According to r2SCAN+rVV10, one NH3 molecule in Si₂₈B₂₄N₅₄C₈H₁₀ model of amorphous SiBCN with 8 at.% hydrogen (remark: not checked against measurements; the glass is a bond-switching model; for the intact gas, which may also react with the glass; in some cells the gas only turns or shifts at the saddle, or the barrier is only a lower bound for its path, or a lower path may be missing, or counted from a lower form of the glass) has a median percolation barrier for permeation through 5 glass cells, each measured from the free gas of 0.60 eV, an activation energy for permeation with ZPE correction (peak of the most favourable route through the glass, measured from the free gas, median across 5 cells) of 0.70 eV, a median diffusion barrier over 5 cells (highest point on the lowest-barrier path through the glass, relative to the lowest-energy site) of 2.63 eV and a median ZPE-corrected diffusion barrier over 5 cells, from the most stable site to the highest point of the easiest path through the amorphous network of 2.58 eV.

According to rev-vdW-DF2 on r2SCAN+rVV10 geometries, one N2 molecule in amorphous Si₃₆N₂₂C₂₈H₅₄ (SiCN:H, [H] = 39 at.%) (one cell's permeation bottleneck, inside a 12 Si/5 C/7 N ring, center 1.42 Å from the nearest original glass atom position, tightest contact 2.06 Å from N to H) (remark: not checked against measurements; the glass is a bond-switching model) has a percolation barrier for permeation through the glass, measured from the free gas of 1.51 eV and a diffusion barrier (highest point on the lowest-barrier path through the glass, relative to the lowest-energy site) of 1.82 eV.